Task: estimate the transition-state theory on RPBE with r2SCAN+rVV10's prefactor result for a single molybdenum adatom on tantalum (110) subjected to 1.5% in-plane biaxial compression (remark: not checked against measurements).
Answer: adatom hop rate per path along the easy diffusion direction at 25 °C 760 s⁻¹, adatom hop rate per path along the easy diffusion direction at 100 °C 64000 s⁻¹, adatom hop rate per path along the easy diffusion direction at 250 °C 1e+07 s⁻¹ and adatom hop rate per path along the easy diffusion direction at 400 °C 1.6e+08 s⁻¹